Calculated properties

Compound & Space group & Theory & Result \\
\hline
Zr$_{3}$SeS$_{5}$ & P31m, trigonal & r2SCAN+rVV10 & lowest optical phonon frequency ω$_{opt}$(Γ) 66 cm^-1; wavenumber of the highest vibrational mode at the Brillouin zone center with TO–LO splitting 342 cm^-1; Δn(0) 4.16; lowest polar phonon frequency 139 cm^-1 \\
orthorhombic yttrium orthoferrite & - & r2SCAN+U & lowest optical phonon frequency ω$_{opt}$(Γ) 98 cm^-1 \\
Y3HfInAlSi4 & Pm & DFT (r2SCAN) & lowest optical phonon frequency ω$_{opt}$(Γ) 70 cm^-1; ω$_{max}$(Γ) without LO-TO splitting 402 cm^-1 \\
InGeSiP & Pmn21 & r2SCAN+rVV10 & lowest optical phonon frequency ω$_{opt}$(Γ) 54 cm^-1; wavenumber of the highest vibrational mode at the Brillouin zone center with TO–LO splitting 476 cm^-1; inverse effective dielectric constant (1/ε$_{∞}$ − 1/ε_0) 0.0098 \\
KNaSb$_{2}$Se$_{4}$ & P1, triclinic & r2SCAN+rVV10 & lowest optical phonon frequency ω$_{opt}$(Γ) 37 cm^-1; wavenumber of the highest vibrational mode at the Brillouin zone center with TO–LO splitting 260 cm^-1 \\
TiNbVO6 & P21 & DFT (r2SCAN) & lowest optical phonon frequency ω$_{opt}$(Γ) 54 cm^-1 \\
BiAsO$_{3}$ & Pnn2, orthorhombic & r2SCAN+D4 & lowest optical phonon frequency ω$_{opt}$(Γ) -23 cm^-1; wavenumber of the highest vibrational mode at the Brillouin zone center with TO–LO splitting 747 cm^-1 \\
Ti$_{2}$RuO$_{6}$ & P4$_{2}$/mnm, tetragonal & DFT (r2SCAN) & lowest optical phonon frequency ω$_{opt}$(Γ) 70 cm^-1 \\